DFT results

Q: What does r²SCAN with a full core hole give for an O atom (of a hydroxyl; neighbours Ga at 1.96 Å (which has 4 O), Zn at 2.04 Å (5 O), In at 2.52 Å (6 O); H at 0.984 Å; 0.98 Å from the defect) at interstitial H (charge +1; as a hydroxyl; nearest metals Ga at 2.4 Å, Zn at 2.5 Å, In at 2.9 Å, Zn at 2.9 Å and Zn at 3.0 Å) in InGaZnO₄ (amorphous, low density, 5.24 g/cm³) (1 eV broadening, energies calibrated against the measured ZnO peak) (remark: not checked against measurements; a learned potential made the glass; includes a lasting rearrangement of the glass)?
A: The peak cross-section of the O K-edge absorption (the only peak) is 1.60 Mb.

Q: What does LAK with a full core hole on r²SCAN geometries give for an O atom (neighbours Ga at 1.88 Å (which has 5 O), In at 2.01 Å (4 O), In at 2.09 Å (6 O)) in amorphous In-Ga-O with In:Ga = 1:5 (pristine, quenched model 7, 1 eV broadening, energies calibrated against the measured ZnO peak) (remark: not checked against measurements; a learned potential made the glass)?
A: The peak cross-section of the O K-edge absorption (1st of 6 peaks) is 0.41 Mb, the peak cross-section of the O K-edge absorption (2nd of 6 peaks) is 0.74 Mb, the peak cross-section of the O K-edge absorption (3rd of 6 peaks) is 0.86 Mb, the peak cross-section of the O K-edge absorption (4th of 6 peaks) is 0.66 Mb, the peak cross-section of the O K-edge absorption (5th of 6 peaks) is 0.49 Mb and the peak cross-section of the O K-edge absorption (6th of 6 peaks) is 0.45 Mb.